When an O atom (bonded to 1 In and 2 Ga; 1.62 Å from the defect) at an O vacancy (charge +2; the missing O was bonded to 2 In and 1 Ga; nearest metals Ga at 1.9 Å, In at 2.4 Å, In at 2.6 Å, Ga at 3.5 Å and Ga at 3.5 Å) in amorphous InGaZnO4 cooled from the melt at 270 K/ps is calculated with HSE06 on r2SCAN geometries (remark: such values missed their lab check; a learned potential made the glass), the ¹⁷O C_Q is 4.41 MHz.